sulfur(IV) oxide (SO2) in P21, #4 | DSH | theoretical lowest direct band-gap energy E_dir 7.110 eV
KInS2 in C2, #5 | mBEEF | theoretical lowest direct band-gap energy E_dir 2.980 eV
C22H12Se4 in P-1, #2, lattice fixed to that of C22H12S4 | HSE06+D3(BJ) (remark: doubtful: the cell isn't fully relaxed) | theoretical lowest direct band-gap energy E_dir 2.256 eV
Rb2InH5 in P4/mmm, #123 | DFT-HSE06 | theoretical lowest direct band-gap energy E_dir 2.659 eV | harmonic mean of the directional hole effective masses 0.795 m_0